amorphous SiO2 with 4.1 OH groups/nm², surface O atom (bonded to H and Si; donating an H bond to O; level with the surface's top heavy atom; one of 2 alike) / r2SCAN+rVV10 (remark: one small patch, and a learned potential made the glass; the surface is metastable, as it has a lower form) / bond length O-H 0.98 Å / bond length O-Si 1.59 Å / hydrogen-bond length from H to its acceptor (donated to O) 1.68 Å
amorphous Al2O3 with 7.2 F atoms/nm², O atom (bonded to H and C, and to Al of the surface) of intact adsorbed EtOH, coverage = 0.90/nm2 / r2SCAN+rVV10 (remark: one small patch, and a learned potential made the glass; the surface is metastable, as it has a lower form) / bond length O-H 0.96 Å / bond length O-C 1.48 Å / bond length O-Al (to the surface) 1.91 Å / height above the adsorbate-free surface's top heavy atom 0.1 Å